BaMgCu2P2 (P-3m1, #164), -0.5% biaxial strain in the (11-20) plane by r2SCAN => electronic DOS in a window of about ±0.2 eV centered on the Fermi energy 0.078 states/eV per atom, strain energy 0.462 meV/atom, average of the two in-plane principal stresses (tension taken as positive) -0.811 GPa